Relaxed structures from a DFT study of Mg at the Σ13 (431)[-111] symmetric tilt grain boundary in fcc Cu

They can include metastable forms and reference structures, such as a clean host or a free molecule. Learned potentials proposed many of the starting structures, and made any amorphous part.

A periodic cell (204 Cu atoms), relaxed in r2SCAN with the first 30 atoms held:
204
Lattice="8.2576 5.2632 0 -2.0644 10.5264 0 0 0 24.3957" pbc="T T T"
Cu -0.011 1.46 0
Cu 4.099 2.841 0
Cu 1.796 4.2 0
Cu 4.048 5.269 0
Cu 2.053 6.723 0
Cu -0.03 8.105 0
Cu 6.164 8.105 0
Cu 3.86 9.463 0
Cu -0.081 10.531 0
Cu 6.112 10.532 0
Cu 4.118 11.986 0
Cu 5.925 14.727 0
Cu 0.014 5.767 1.167
Cu 6.208 5.767 1.167
Cu 2.079 11.029 1.167
Cu 2.089 2.034 1.319
Cu 4.154 7.297 1.319
Cu 6.218 12.56 1.319
Cu -0.046 3.351 1.593
Cu 2.018 8.614 1.593
Cu 4.084 13.877 1.593
Cu -0.046 3.351 22.803
Cu 2.018 8.614 22.803
Cu 4.084 13.877 22.803
Cu 2.089 2.034 23.076
Cu 4.154 7.297 23.076
Cu 6.218 12.56 23.076
Cu 0.014 5.767 23.229
Cu 6.208 5.767 23.229
Cu 2.079 11.029 23.229
Cu 4.135 4.703 2.212
Cu 0.004 9.966 2.206
Cu 6.196 9.968 2.204
Cu 0.053 0.898 2.385
Cu 2.119 6.156 2.375
Cu 4.181 11.435 2.384
Cu 0.012 7.602 2.732
Cu 6.207 7.603 2.744
Cu 2.08 12.868 2.749
Cu 4.1 9.031 3.049
Cu 2.036 3.752 3.061
Cu 6.162 14.286 3.062
Cu 0.019 5.143 3.495
Cu 6.215 5.153 3.512
Cu 2.087 10.421 3.504
Cu 2.089 1.331 3.794
Cu 4.153 6.606 3.793
Cu 6.214 11.87 3.788
Cu 0.005 2.721 4.12
Cu 2.072 8.001 4.089
Cu 4.136 13.266 4.132
Cu -0.004 9.392 4.548
Cu 6.186 9.401 4.543
Cu 4.127 4.14 4.564
Cu 2.085 5.564 4.825
Cu 4.148 10.846 4.842
Cu 0.021 0.298 4.854
Cu 0.013 6.984 5.168
Cu 6.212 6.986 5.203
Cu 2.085 12.257 5.205
Cu 2.064 3.12 5.544
Cu 4.134 8.415 5.531
Cu 6.193 13.667 5.564
Cu 0.003 4.528 5.892
Cu 6.203 4.553 5.937
Cu 2.075 9.818 5.903
Cu 0.015 11.224 6.245
Cu 6.196 11.247 6.232
Cu 4.141 5.991 6.25
Cu 2.082 7.408 6.52
Cu 0.022 2.102 6.605
Cu 4.148 12.665 6.618
Cu 4.13 3.545 6.984
Cu 0 8.796 6.963
Cu 6.199 8.802 6.953
Cu 2.059 4.937 7.26
Cu 4.131 10.234 7.3
Cu 6.195 15.487 7.344
Cu 0.001 6.377 7.555
Cu 6.227 6.396 7.637
Cu 2.093 11.653 7.619
Cu 2.085 2.481 8.016
Cu 4.16 7.824 8.003
Cu 6.204 13.056 8.051
Cu -0.003 3.882 8.324
Cu 2.062 9.222 8.338
Cu 4.124 14.463 8.395
Cu 4.119 5.396 8.672
Cu -0.005 10.624 8.685
Cu 6.18 10.627 8.651
Cu 2.077 6.828 8.874
Cu 4.174 12.035 9.105
Cu 0.071 1.522 9.178
Cu 4.148 2.914 9.436
Cu 0.005 8.169 9.418
Cu 6.223 8.2 9.428
Cu 2.054 4.259 9.674
Cu 4.096 9.642 9.774
Cu 6.166 14.873 9.815
Cu 0.002 5.742 9.878
Cu 6.218 5.831 9.995
Cu 2.072 11.087 9.981
Cu 4.213 7.228 10.517
Cu 6.278 12.411 10.579
Cu 2.135 1.94 10.66
Cu 2.053 8.572 10.806
Cu -0.006 3.345 10.911
Cu 4.143 13.742 10.872
Cu 4.167 4.762 11.019
Cu -0.009 10.025 11.029
Cu 6.162 10.018 11.026
Cu 2.088 6.177 11.089
Cu 0.273 1.087 12.171
Cu 2.056 3.925 12.195
Cu 6.333 5.223 12.205
Cu -0.112 5.665 12.199
Cu 6.228 7.672 12.188
Cu 4.119 9.064 12.197
Cu 2.129 10.548 12.205
Cu 4.416 11.588 12.17
Cu 2.108 12.987 12.185
Cu 6.276 14.276 12.197
Cu 2.085 6.159 13.319
Cu 4.166 4.747 13.38
Cu -0.015 10.016 13.369
Cu 6.155 10.01 13.368
Cu -0.011 3.333 13.477
Cu 4.138 13.725 13.516
Cu 2.049 8.558 13.583
Cu 2.131 1.928 13.714
Cu 6.27 12.401 13.806
Cu 4.212 7.219 13.867
Cu 6.209 5.824 14.411
Cu 2.06 11.075 14.426
Cu -0.006 5.73 14.52
Cu 4.088 9.631 14.621
Cu 6.156 14.863 14.579
Cu 2.047 4.239 14.72
Cu 4.141 2.901 14.959
Cu -0.001 8.159 14.975
Cu 6.218 8.193 14.967
Cu 0.069 1.514 15.214
Cu 4.168 12.024 15.289
Cu 2.07 6.821 15.525
Cu 4.108 5.387 15.724
Cu -0.015 10.614 15.713
Cu 6.172 10.618 15.744
Cu 4.115 14.453 16
Cu -0.01 3.872 16.073
Cu 2.055 9.212 16.06
Cu 6.198 13.048 16.34
Cu 2.08 2.47 16.38
Cu 4.156 7.815 16.389
Cu -0.006 6.369 16.84
Cu 6.221 6.388 16.761
Cu 2.087 11.645 16.78
Cu 2.053 4.927 17.135
Cu 4.125 10.226 17.096
Cu 6.187 15.479 17.051
Cu 4.124 3.538 17.413
Cu -0.007 8.788 17.434
Cu 6.192 8.796 17.444
Cu 0.018 2.094 17.79
Cu 4.145 12.658 17.776
Cu 2.078 7.401 17.876
Cu 4.137 5.984 18.145
Cu 0.01 11.216 18.151
Cu 6.191 11.241 18.163
Cu -0.003 4.522 18.505
Cu 6.198 4.545 18.46
Cu 2.07 9.811 18.494
Cu 6.188 13.661 18.831
Cu 2.06 3.113 18.853
Cu 4.131 8.409 18.864
Cu 0.009 6.977 19.226
Cu 6.21 6.981 19.192
Cu 2.083 12.251 19.19
Cu 0.018 0.293 19.541
Cu 2.082 5.559 19.57
Cu 4.145 10.841 19.553
Cu 4.123 4.135 19.833
Cu -0.007 9.387 19.849
Cu 6.183 9.397 19.854
Cu 0.003 2.715 20.277
Cu 2.07 7.995 20.306
Cu 4.134 13.261 20.265
Cu 4.152 6.601 20.602
Cu 0.023 11.852 20.602
Cu 6.212 11.865 20.608
Cu 0.017 5.139 20.902
Cu 6.213 5.15 20.884
Cu 2.085 10.417 20.894
Cu 2.034 3.75 21.336
Cu 4.097 9.028 21.346
Cu 6.16 14.283 21.332
Cu 2.078 12.864 21.646
Cu 0.011 7.598 21.662
Cu 6.206 7.599 21.65
Cu 0.053 0.894 22.013
Cu 2.119 6.154 22.021
Cu 4.18 11.431 22.014
Cu 4.134 4.7 22.184
Cu 0.002 9.961 22.191
Cu 6.193 9.964 22.193

A periodic cell (204 Cu and 1 Mg atoms), relaxed in r2SCAN with the first 30 atoms held:
205
Lattice="8.2576 5.2632 0 -2.0644 10.5264 0 0 0 24.3957" pbc="T T T"
Cu -0.011 1.46 0
Cu 4.099 2.841 0
Cu 1.796 4.2 0
Cu 4.048 5.269 0
Cu 2.053 6.723 0
Cu -0.03 8.105 0
Cu 6.164 8.105 0
Cu 3.86 9.463 0
Cu -0.081 10.531 0
Cu 6.112 10.532 0
Cu 4.118 11.986 0
Cu 5.925 14.727 0
Cu 0.014 5.767 1.167
Cu 6.208 5.767 1.167
Cu 2.079 11.029 1.167
Cu 2.089 2.034 1.319
Cu 4.154 7.297 1.319
Cu 6.218 12.56 1.319
Cu -0.046 3.351 1.593
Cu 2.018 8.614 1.593
Cu 4.084 13.877 1.593
Cu -0.046 3.351 22.803
Cu 2.018 8.614 22.803
Cu 4.084 13.877 22.803
Cu 2.089 2.034 23.076
Cu 4.154 7.297 23.076
Cu 6.218 12.56 23.076
Cu 0.014 5.767 23.229
Cu 6.208 5.767 23.229
Cu 2.079 11.029 23.229
Cu 4.123 4.681 2.195
Cu -0.003 9.94 2.201
Cu 6.186 9.935 2.198
Cu 0.054 0.868 2.366
Cu 2.116 6.148 2.376
Cu 4.18 11.398 2.375
Cu 0.014 7.582 2.747
Cu 6.205 7.577 2.736
Cu 2.078 12.845 2.739
Cu 2.032 3.742 3.052
Cu 4.094 8.994 3.071
Cu 6.16 14.252 3.063
Cu 0.013 5.122 3.494
Cu 6.206 5.111 3.489
Cu 2.08 10.383 3.501
Cu 4.147 6.57 3.783
Cu 0.02 11.833 3.784
Cu 6.213 11.819 3.783
Cu 0.005 2.697 4.083
Cu 2.068 7.961 4.123
Cu 4.131 13.207 4.11
Cu 4.117 4.096 4.533
Cu 6.181 9.345 4.546
Cu -0.01 9.362 4.55
Cu 0.014 0.257 4.818
Cu 2.077 5.535 4.835
Cu 4.143 10.781 4.848
Cu 0.015 6.942 5.187
Cu 6.201 6.934 5.169
Cu 2.079 12.205 5.186
Cu 2.064 3.1 5.525
Cu 6.186 13.592 5.535
Cu 4.124 8.348 5.564
Cu -0.001 4.493 5.891
Cu 6.189 4.472 5.883
Cu 2.066 9.756 5.914
Cu 4.125 5.922 6.227
Cu 0.004 11.198 6.24
Cu 6.2 11.162 6.234
Cu 0.014 2.084 6.511
Cu 2.083 7.33 6.604
Cu 4.146 12.569 6.598
Cu 4.124 3.48 6.937
Cu -0.009 8.741 6.953
Cu 6.185 8.72 6.975
Cu 6.181 15.395 7.25
Cu 2.05 4.903 7.292
Cu 4.119 10.151 7.33
Cu 0.027 6.319 7.585
Cu 6.181 6.301 7.555
Cu 2.087 11.595 7.595
Cu 2.096 2.484 8.008
Cu 6.209 12.935 8.005
Cu 4.144 7.695 8.057
Cu -0.011 3.869 8.327
Cu 2.047 9.092 8.348
Cu 4.12 14.337 8.312
Cu 4.069 5.28 8.649
Cu 6.178 10.544 8.664
Cu -0.029 10.571 8.658
Cu 0 1.487 8.849
Cu 2.113 6.714 9.135
Cu 4.222 11.964 9.178
Cu 4.176 2.848 9.397
Cu 0.006 8.082 9.387
Cu 6.194 8.076 9.474
Cu 6.139 14.702 9.672
Cu 2 4.299 9.758
Cu 4.091 9.487 9.76
Cu -0.02 5.739 9.915
Cu 6.087 5.655 9.87
Cu 2.106 10.949 9.883
Cu 4.181 7.093 10.719
Cu 6.297 12.422 10.748
Mg 2.203 1.856 10.881
Cu -0.04 3.312 10.854
Cu 2.039 8.463 10.895
Cu 4.098 13.741 10.926
Cu -0.155 0.858 11.042
Cu 4.029 4.652 11.033
Cu -0.041 9.848 10.989
Cu 6.106 10.012 11.015
Cu 2.091 10.62 12.133
Cu -0.037 5.388 12.159
Cu 6.078 5.369 12.19
Cu 4.113 9.129 12.193
Cu 6.154 14.449 12.231
Cu 2.002 3.993 12.273
Cu 6.269 7.779 12.271
Cu 2.272 6.435 12.404
Cu 0.03 7.777 12.358
Cu 4.356 11.657 12.408
Cu 2.158 13.057 12.461
Cu -0.012 1.048 13.259
Cu 4.06 4.864 13.412
Cu 6.157 10.102 13.371
Cu -0.016 10.159 13.353
Cu -0.003 3.429 13.621
Cu 2.057 8.646 13.553
Cu 4.155 13.911 13.608
Cu 4.206 7.267 13.815
Cu 6.262 12.521 13.822
Cu 2.135 2.068 13.914
Cu 0.036 5.905 14.404
Cu 2.1 11.178 14.382
Cu 6.178 5.85 14.485
Cu 4.102 9.698 14.61
Cu 2.037 4.457 14.693
Cu 6.192 14.908 14.726
Cu 4.158 3.021 15.027
Cu 6.207 8.248 14.981
Cu 0.019 8.279 14.97
Cu 2.128 6.864 15.274
Cu 4.194 12.102 15.282
Cu 0.028 1.627 15.518
Cu 0.008 10.731 15.729
Cu 6.207 10.695 15.724
Cu 4.125 5.45 15.772
Cu 2.068 9.278 16.019
Cu 0.002 4.027 16.078
Cu 6.202 3.979 16.088
Cu 2.094 2.622 16.428
Cu 4.149 7.865 16.359
Cu 6.218 13.093 16.389
Cu 6.206 6.441 16.835
Cu 0.04 6.459 16.771
Cu 2.1 11.715 16.77
Cu 2.074 5.039 17.122
Cu 4.143 10.279 17.078
Cu 6.203 15.53 17.147
Cu 0.01 8.868 17.422
Cu 6.199 8.852 17.437
Cu 4.138 3.601 17.464
Cu 2.093 7.458 17.781
Cu 4.155 12.691 17.802
Cu 0.02 2.197 17.883
Cu 4.143 6.041 18.179
Cu 0.02 11.304 18.158
Cu 6.218 11.283 18.153
Cu 0.015 4.608 18.498
Cu 6.204 4.584 18.512
Cu 2.081 9.864 18.471
Cu 4.134 8.45 18.849
Cu 2.071 3.198 18.885
Cu 6.199 13.697 18.863
Cu 0.028 7.037 19.192
Cu 6.212 7.028 19.232
Cu 2.089 12.293 19.202
Cu 4.158 10.869 19.548
Cu 0.027 0.342 19.578
Cu 2.091 5.623 19.564
Cu 0.004 9.44 19.839
Cu 6.195 9.434 19.849
Cu 4.127 4.177 19.862
Cu 0.009 2.773 20.312
Cu 2.075 8.036 20.271
Cu 4.138 13.285 20.283
Cu 2.093 1.373 20.608
Cu 4.155 6.638 20.616
Cu 6.223 11.891 20.602
Cu 0.029 5.189 20.893
Cu 6.219 5.174 20.904
Cu 2.094 10.446 20.886
Cu 4.101 9.049 21.348
Cu 2.037 3.793 21.364
Cu 6.168 14.305 21.351
Cu 0.015 7.623 21.654
Cu 6.206 7.624 21.672
Cu 2.079 12.886 21.661
Cu 0.056 0.914 22.02
Cu 2.118 6.19 22.014
Cu 4.184 11.445 22.011
Cu 4.138 4.726 22.192
Cu 0.015 9.988 22.182
Cu 6.205 9.99 22.185

A periodic cell (203 Cu and 1 Mg atoms), relaxed in r2SCAN with the first 30 atoms held:
204
Lattice="8.2576 5.2632 0 -2.0644 10.5264 0 0 0 24.3957" pbc="T T T"
Cu -0.011 1.46 0
Cu 4.099 2.841 0
Cu 1.796 4.2 0
Cu 4.048 5.269 0
Cu 2.053 6.723 0
Cu -0.03 8.105 0
Cu 6.164 8.105 0
Cu 3.86 9.463 0
Cu -0.081 10.531 0
Cu 6.112 10.532 0
Cu 4.118 11.986 0
Cu 5.925 14.727 0
Cu 0.014 5.767 1.167
Cu 6.208 5.767 1.167
Cu 2.079 11.029 1.167
Cu 2.089 2.034 1.319
Cu 4.154 7.297 1.319
Cu 6.218 12.56 1.319
Cu -0.046 3.351 1.593
Cu 2.018 8.614 1.593
Cu 4.084 13.877 1.593
Cu -0.046 3.351 22.803
Cu 2.018 8.614 22.803
Cu 4.084 13.877 22.803
Cu 2.089 2.034 23.076
Cu 4.154 7.297 23.076
Cu 6.218 12.56 23.076
Cu 0.014 5.767 23.229
Cu 6.208 5.767 23.229
Cu 2.079 11.029 23.229
Cu 4.117 4.668 2.204
Cu -0.009 9.941 2.204
Cu 6.184 9.934 2.203
Cu 0.049 0.877 2.387
Cu 2.112 6.135 2.383
Cu 4.178 11.4 2.383
Cu 0.011 7.578 2.748
Cu 6.204 7.574 2.755
Cu 2.075 12.837 2.756
Cu 2.024 3.724 3.084
Cu 4.09 8.991 3.077
Cu 6.154 14.255 3.075
Cu 0.007 5.111 3.507
Cu 6.199 5.108 3.507
Cu 2.074 10.379 3.506
Cu 4.141 6.554 3.794
Cu 0.015 11.826 3.802
Cu 6.207 11.824 3.791
Cu -0.004 2.685 4.139
Cu 2.06 7.949 4.125
Cu 4.124 13.21 4.129
Cu 4.105 4.082 4.563
Cu 6.173 9.349 4.556
Cu -0.021 9.354 4.553
Cu 0.001 0.253 4.859
Cu 2.068 5.516 4.86
Cu 4.134 10.784 4.86
Cu 0.005 6.935 5.194
Cu 6.198 6.924 5.203
Cu 2.073 12.198 5.211
Cu 2.048 3.076 5.583
Cu 4.112 8.332 5.554
Cu 6.173 13.604 5.559
Cu -0.013 4.477 5.928
Cu 6.173 4.469 5.927
Cu 2.055 9.746 5.916
Cu 6.186 11.181 6.244
Cu 4.124 5.902 6.254
Cu -0.012 11.179 6.253
Cu 0.007 2.044 6.631
Cu 2.073 7.316 6.61
Cu 4.137 12.577 6.638
Cu 4.102 3.457 7.001
Cu -0.023 8.736 6.961
Cu 6.171 8.708 6.963
Cu 2.04 4.886 7.336
Cu 4.1 10.126 7.325
Cu 6.143 15.402 7.325
Cu 0.023 6.33 7.597
Cu 6.198 6.316 7.618
Cu 2.06 11.577 7.617
Cu 4.123 7.676 8.034
Cu 6.213 12.968 8.044
Cu 2.054 2.432 8.085
Cu -0.027 3.812 8.371
Cu 2.009 9.082 8.351
Cu 4.072 14.362 8.387
Cu 6.193 10.511 8.613
Cu 4.078 5.294 8.687
Cu -0.103 10.544 8.659
Cu 0.01 1.429 9.186
Cu 2.103 6.712 9.175
Mg 4.22 11.911 9.43
Cu 4.071 2.846 9.505
Cu -0.027 8.117 9.459
Cu 6.155 8.101 9.47
Cu 1.965 4.281 9.779
Cu 3.999 9.388 9.758
Cu 6.084 14.748 9.783
Cu -0.057 5.741 9.898
Cu 6.141 5.723 9.938
Cu 1.902 10.931 9.905
Cu 2.071 1.878 10.721
Cu 4.173 7.116 10.796
Cu -0.073 3.256 10.896
Cu 1.983 8.459 10.94
Cu 6.361 12.459 10.943
Cu 4.012 4.731 11.038
Cu -0.129 9.978 11.034
Cu 6.054 10.047 10.972
Cu 4.06 13.869 11.016
Cu -0.047 5.394 12.134
Cu 2.046 10.626 12.14
Cu 1.988 3.898 12.203
Cu 6.12 5.47 12.193
Cu 4.069 9.196 12.195
Cu 6.197 7.858 12.279
Cu 2.048 13.041 12.301
Cu 6.12 14.517 12.254
Cu 0.177 1.189 12.399
Cu 0.033 7.819 12.398
Cu 2.222 6.39 12.467
Cu 4.287 11.702 12.466
Cu 6.136 10.17 13.344
Cu 4.061 4.866 13.38
Cu -0.045 10.168 13.378
Cu -0.047 3.404 13.552
Cu 2.053 8.66 13.572
Cu 4.08 13.949 13.579
Cu 2.095 2.038 13.833
Cu 4.187 7.286 13.789
Cu 6.23 12.58 13.821
Cu 0.011 5.93 14.378
Cu 6.203 5.918 14.43
Cu 2.081 11.189 14.38
Cu 2.007 4.46 14.616
Cu 4.091 9.729 14.61
Cu 6.154 14.998 14.647
Cu 4.11 3.023 14.98
Cu -0.006 8.301 14.98
Cu 6.18 8.3 14.954
Cu 0.036 1.617 15.275
Cu 2.108 6.867 15.261
Cu 4.167 12.136 15.268
Cu 4.118 5.466 15.727
Cu -0.001 10.742 15.729
Cu 6.189 10.737 15.709
Cu -0.02 4.027 16.019
Cu 6.177 4.017 16.039
Cu 2.056 9.289 16.022
Cu 4.132 7.88 16.341
Cu 2.061 2.623 16.363
Cu 6.194 13.144 16.358
Cu 0.019 6.471 16.756
Cu 6.21 6.476 16.775
Cu 2.084 11.733 16.761
Cu 2.058 5.04 17.075
Cu 4.127 10.302 17.07
Cu 6.189 15.57 17.085
Cu 4.118 3.614 17.427
Cu -0.008 8.881 17.423
Cu 6.184 8.881 17.414
Cu 0.012 2.202 17.78
Cu 2.078 7.462 17.769
Cu 4.14 12.721 17.779
Cu 4.136 6.052 18.143
Cu 0.01 11.317 18.147
Cu 6.203 11.313 18.137
Cu 0.002 4.613 18.465
Cu 6.195 4.611 18.474
Cu 2.068 9.874 18.466
Cu 2.057 3.202 18.844
Cu 4.123 8.462 18.834
Cu 6.186 13.726 18.84
Cu 0.017 7.044 19.183
Cu 6.209 7.046 19.191
Cu 2.08 12.307 19.189
Cu 0.018 0.362 19.542
Cu 2.082 5.626 19.538
Cu 4.148 10.885 19.537
Cu 4.12 4.187 19.838
Cu -0.008 9.45 19.836
Cu 6.186 9.45 19.833
Cu 0.002 2.779 20.268
Cu 2.067 8.041 20.262
Cu 4.131 13.303 20.267
Cu 2.087 1.382 20.596
Cu 4.151 6.645 20.594
Cu 6.216 11.907 20.591
Cu 0.025 5.192 20.879
Cu 6.217 5.191 20.883
Cu 2.088 10.453 20.88
Cu 2.032 3.792 21.344
Cu 4.098 9.054 21.34
Cu 6.162 14.317 21.341
Cu 0.011 7.627 21.649
Cu 6.204 7.629 21.653
Cu 2.076 12.891 21.654
Cu 0.052 0.927 22.003
Cu 2.116 6.192 22.001
Cu 4.181 11.453 22.002
Cu 4.14 4.733 22.18
Cu 0.011 9.995 22.179
Cu 6.205 9.997 22.177

A periodic cell (203 Cu and 1 Mg atoms), relaxed in r2SCAN with the first 30 atoms held:
204
Lattice="8.2576 5.2632 0 -2.0644 10.5264 0 0 0 24.3957" pbc="T T T"
Cu -0.011 1.46 0
Cu 4.099 2.841 0
Cu 1.796 4.2 0
Cu 4.048 5.269 0
Cu 2.053 6.723 0
Cu -0.03 8.105 0
Cu 6.164 8.105 0
Cu 3.86 9.463 0
Cu -0.081 10.531 0
Cu 6.112 10.532 0
Cu 4.118 11.986 0
Cu 5.925 14.727 0
Cu 0.014 5.767 1.167
Cu 6.208 5.767 1.167
Cu 2.079 11.029 1.167
Cu 2.089 2.034 1.319
Cu 4.154 7.297 1.319
Cu 6.218 12.56 1.319
Cu -0.046 3.351 1.593
Cu 2.018 8.614 1.593
Cu 4.084 13.877 1.593
Cu -0.046 3.351 22.803
Cu 2.018 8.614 22.803
Cu 4.084 13.877 22.803
Cu 2.089 2.034 23.076
Cu 4.154 7.297 23.076
Cu 6.218 12.56 23.076
Cu 0.014 5.767 23.229
Cu 6.208 5.767 23.229
Cu 2.079 11.029 23.229
Cu 4.133 4.71 2.211
Cu 0.005 9.965 2.209
Cu 6.195 9.966 2.213
Cu 0.052 0.902 2.387
Cu 2.116 6.169 2.391
Cu 4.181 11.427 2.391
Cu 0.015 7.6 2.75
Cu 2.081 12.869 2.745
Cu 6.209 7.603 2.753
Cu 2.034 3.763 3.061
Cu 4.098 9.023 3.073
Cu 6.163 14.286 3.062
Cu 0.02 5.143 3.51
Cu 6.214 5.153 3.509
Cu 2.087 10.416 3.518
Cu 2.09 1.345 3.78
Cu 4.153 6.607 3.802
Cu 6.217 11.863 3.8
Cu 0.007 2.729 4.137
Cu 2.07 7.999 4.139
Cu 4.137 13.259 4.127
Cu 4.119 4.14 4.554
Cu -0.004 9.397 4.553
Cu 6.188 9.4 4.567
Cu 0.017 0.305 4.851
Cu 2.084 5.572 4.856
Cu 4.149 10.835 4.866
Cu 0.02 6.971 5.199
Cu 6.214 6.988 5.213
Cu 2.091 12.259 5.203
Cu 2.063 3.145 5.554
Cu 4.127 8.402 5.571
Cu 6.196 13.663 5.553
Cu 0.006 4.538 5.935
Cu 6.184 4.543 5.918
Cu 2.066 9.815 5.949
Cu 0.015 11.259 6.209
Cu 4.138 5.982 6.255
Cu 6.212 11.248 6.264
Cu 0.023 2.115 6.635
Cu 2.086 7.388 6.623
Cu 4.17 12.666 6.614
Cu 4.126 3.545 6.973
Cu 0.002 8.765 6.952
Cu 6.195 8.8 6.987
Cu 2.058 4.976 7.323
Cu 4.141 10.22 7.33
Cu 6.149 15.471 7.306
Cu 0.024 6.383 7.639
Cu 6.204 6.384 7.631
Cu 2.135 11.676 7.627
Cu 2.065 2.588 8.036
Cu 4.147 7.779 8.055
Cu 6.216 13.077 8.065
Cu -0.018 3.931 8.393
Cu 2.097 9.163 8.396
Cu 4.103 14.45 8.394
Cu 4.106 5.367 8.681
Mg 0.003 10.649 8.692
Cu 6.193 10.647 8.687
Cu -0.009 1.534 9.141
Cu 2.102 6.761 9.139
Cu 4.194 12.043 9.113
Cu 4.103 2.917 9.44
Cu -0.006 8.149 9.474
Cu 6.174 8.199 9.451
Cu 2.012 4.355 9.811
Cu 4.104 9.624 9.796
Cu 6.102 14.883 9.841
Cu 0.003 5.797 10.003
Cu 6.169 5.825 9.988
Cu 2.145 11.105 10.037
Cu 4.167 7.183 10.6
Cu 6.235 12.436 10.62
Cu 2.122 1.923 10.674
Cu -0.029 3.242 10.892
Cu 2.034 8.524 10.872
Cu 4.075 13.739 10.889
Cu 4.101 4.759 11.034
Cu 6.171 10.027 11.044
Cu -0.03 9.996 11.096
Cu 2.315 6.342 12.146
Cu 0.245 1.053 12.174
Cu 2.059 3.835 12.219
Cu 6.255 5.249 12.201
Cu 0.057 5.266 12.225
Cu 0.017 7.683 12.213
Cu 6.204 7.682 12.192
Cu 4.117 9.074 12.198
Cu 2.107 10.529 12.243
Cu 4.377 11.585 12.195
Cu 2.078 12.957 12.223
Cu 6.181 14.318 12.224
Cu 4.093 4.765 13.371
Cu -0.045 10.022 13.414
Cu 6.156 10.014 13.376
Cu -0.044 3.22 13.521
Cu 2.018 8.483 13.525
Cu 4.086 13.752 13.531
Cu 2.09 1.911 13.784
Cu 4.153 7.175 13.785
Cu 6.221 12.426 13.803
Cu -0.022 5.813 14.435
Cu 6.174 5.819 14.414
Cu 2.038 11.088 14.447
Cu 1.995 4.354 14.608
Cu 4.054 9.622 14.594
Cu 6.118 14.874 14.613
Cu 4.099 2.927 14.959
Cu -0.03 8.177 14.969
Cu 6.163 8.181 14.956
Cu 0.019 1.496 15.273
Cu 2.083 6.762 15.278
Cu 4.146 12.028 15.281
Cu 4.096 5.375 15.718
Cu -0.036 10.637 15.741
Cu 6.156 10.631 15.723
Cu -0.037 3.914 16.012
Cu 2.028 9.182 16.013
Cu 4.091 14.448 16.013
Cu 2.049 2.526 16.343
Cu 4.113 7.793 16.337
Cu 6.176 13.05 16.349
Cu -0.003 6.382 16.777
Cu 6.192 6.385 16.767
Cu 2.063 11.653 16.783
Cu 2.038 4.95 17.071
Cu 4.1 10.215 17.069
Cu 6.164 15.476 17.076
Cu 4.103 3.538 17.419
Cu -0.026 8.796 17.423
Cu 6.167 8.797 17.418
Cu -0.002 2.12 17.773
Cu 2.062 7.385 17.774
Cu 4.126 12.65 17.777
Cu 4.121 5.981 18.138
Cu -0.009 11.243 18.149
Cu 6.184 11.24 18.142
Cu -0.014 4.537 18.467
Cu 6.179 4.541 18.468
Cu 2.05 9.803 18.468
Cu 2.045 3.133 18.834
Cu 4.109 8.397 18.83
Cu 6.173 13.659 18.836
Cu 0.003 6.982 19.191
Cu 6.197 6.984 19.186
Cu 2.068 12.25 19.193
Cu 0.004 0.304 19.539
Cu 2.069 5.568 19.536
Cu 4.133 10.831 19.537
Cu 4.109 4.136 19.836
Cu -0.021 9.396 19.838
Cu 6.172 9.396 19.836
Cu -0.005 2.727 20.263
Cu 2.059 7.992 20.263
Cu 4.123 13.256 20.265
Cu 2.078 1.336 20.599
Cu 4.143 6.599 20.595
Cu 6.207 11.861 20.597
Cu 0.011 5.147 20.885
Cu 6.205 5.149 20.885
Cu 2.076 10.411 20.885
Cu 2.026 3.758 21.328
Cu 4.09 9.02 21.326
Cu 6.154 14.284 21.329
Cu 0.009 7.598 21.645
Cu 6.202 7.599 21.644
Cu 2.073 12.864 21.647
Cu 0.049 0.899 22.008
Cu 2.113 6.163 22.006
Cu 4.177 11.426 22.007
Cu 4.127 4.701 22.186
Cu -0.002 9.962 22.187
Cu 6.191 9.962 22.186
